Calculated properties

When a (-1 1 2)-oriented surface of Ca4Ti4O11 (P1, No. 1) is calculated with r2SCAN+rVV10, the surface formation energy is 1.35 J/m².
When Nd2Rh4In3 (Cmce, No. 64) is calculated with r²SCAN, the bulk elastic modulus is 119 GPa.
We ran r²SCAN on orthorhombic DyAlO3 and found that its elongation of the equilibrium crystal habit is 1.07, its particle flatness (Wulff model) is 1.01, its Wulff area fraction of the main facet family is 52 %, its mean specific surface energy of the Wulff polyhedron is 1.73 J/m², its formation energy of a 5 nm nanoparticle is -3.531 eV atom⁻¹ and its equilibrium morphology sphericity is 0.938.
When MnCoGe (P63mc, No. 186) is calculated with r²SCAN, the bulk elastic modulus is 132 GPa.
When Mg8Zn7GeSi16As32 (I-4) is calculated with HSEsol, the heat of formation is -0.29 eV atom⁻¹.
When alpha-Mg2SiO4 (ion: H, by: interstitial, directions: 1) is calculated with PBEsol (on a learned potential's structures, which DFT didn't relax again where its forces were small, with any size correction from that potential's own relaxations), the hydrogen interstitial migration energy along the most favorable pathway is 0.146 eV.
When a (02-21)-oriented surface of Zr2Nb3Re (R-3m, No. 166) is calculated with r²SCAN, the surface formation energy is 2.32 J/m².
We ran r2SCAN+rVV10 on TiRhCu2 (P4mm, No. 99) and found that its ρ is 8.75 g/cm3, its formation energy with respect to competing phases is 99 meV atom⁻¹, its cohesive energy E_c is 5.06 eV atom⁻¹ and its electronic density of states at the Fermi level N(E_F) is 0.42 per eV per atom.
When half-Heusler ZrNiBi is calculated with r2SCAN+rVV10, the ρ is 9.93 g/cm3, the formation energy with respect to competing phases is 80 meV atom⁻¹, the cohesive energy E_c is 4.87 eV atom⁻¹ and the electronic density of states at the Fermi level N(E_F) is 0.64 per eV per atom.
We ran r2SCAN+rVV10 on Ba2Ca2P3 (C2/m) and found that its net magnetization is 0.00 μB/atom.
We ran GGA-PBEsol on a (0 0 1)-oriented surface of Zr4NbC4 (I4/m, No. 87) and found that its surface formation energy is 1.82 J/m².
When NdHfSbO6 (P312, No. 149) is calculated with r²SCAN, the static relative permittivity is 15.9.